| compound | space group | case | theory | remark | result |
|---|---|---|---|---|---|
| Ni2In3 intermetallic | P-3m1 | Zr_In (11-fold site), 1-in-27 replacement | r²SCAN | doubtful | energy of substitution -0.3 eV |
| BaIr2Sn2 | Cmme | Al substituting for Sn (4-fold site), 1 in 12 | GGA-PBEsol | - | DOS within ~0.4 eV of E_F 0.558 states/eV per atom |
| Mg2CuAs2O8 | P-1 | - | r²SCAN+D3(BJ)-ATM | - | highest spin magnetic moment among all atomic sites 0.701 μB |
| CdS2Se4Zn5 | P1 | As_Se (site 2 of 4), 1-in-8 replacement | DD-RSH-CAM | - | computed widest gap in the density of states around E_F 2.088 eV; computed ε(lowest unoccupied) − ε(highest occupied) 0.000 eV |
| Hf2Ni3CuAl2 | P3m1 | (11-20) surface, 6.1 Å film | r²SCAN+rVV10 | - | surface energy per unit area 2.5 J m⁻² |
| indium gallium aluminum arsenide (InGa2AlAs4) | I-4 | V_Ga (q = 0) (site 1 of 2), 32-site supercell | r²SCAN | - | average outward displacement of the defect's nearest neighbors -0.096 Å; maximum host-atom displacement 0.118 Å |
| AsHfPTi | P-3m1 | (11-20) facet, 9.0 Å thick layer | rev-vdW-DF2 | doubtful: it includes the strain energy of another functional's geometry | surface energy per unit area 2.0 J m⁻² |
| HfIn2O7Si | Cm | Pb_In, 1-in-6 replacement | r²SCAN | - | energy of substitution 2.4 eV |
| Ca2Au3Zn6 intermetallic | P31m | - | HSE06 | - | DOS within ~0.4 eV of E_F 0.345 states/eV per atom |
| CuIrS2 | P21/m | neutral Ir-on-S antisite (site 2 of 2), 32-atom cell | HSE06 | - | computed ε(lowest unoccupied) − ε(highest occupied) 1.165 eV; M_tot per cell 1 μB; highest spin magnetic moment among all atomic sites 0.677 μB |
| Al2NP | Pmc21 | (110) facet, 15.1 Å thick layer | HSE06 | - | avg. NN distance r_NN 1.982 Å; geometric slab thickness excluding atomic radii 13.88 Å; closest atom–atom distance 1.764 Å |
| BiC2GeSc4 | P-6m2 | P_C, 1-in-8 replacement | LDA | doubtful: the cells may differ in a second way, such as a distortion that only some of them made, so their differences needn't come from the stated change | DOS within ~0.4 eV of E_F 0.321 states/eV per atom |
| rubidium potassium phosphide (RbK2P) | Fm-3m | (110) facet, 14.0 Å thick layer | HSE06 | - | computed minimum direct band gap 0.811 eV |
| AlAsCaO | P63mc | - | rev-vdW-DF2 | - | computed widest gap in the density of states around E_F 2.110 eV; computed ε(lowest unoccupied) − ε(highest occupied) 2.110 eV |
| C2Ge2Si7Sn | Cm | - | PET-OMat-S (machine-learned potential) | - | speed of sound (longitudinal, polycrystalline) 6.604 km s⁻¹; transverse elastic wave velocity in the polycrystal 3.799 km s⁻¹; Debye temperature from elastic constants 480.3 K |
| strontium calcium zinc oxide (SrCa3Zn4O8) | Pm | - | rigid-ion Morse (force field) | - | modulus of rigidity (Hill average) 49.46 GPa; E_Hill 123.7 GPa; maximum phonon frequency at Γ (simulation cell) 764.7 cm^-1; SrZnO2–CaZnO2 mixing energy (Pnma endmembers as reference) 14.27 meV/atom; ν (Hill average) 0.251; speed of sound (longitudinal, polycrystalline) 5.477 km s⁻¹ |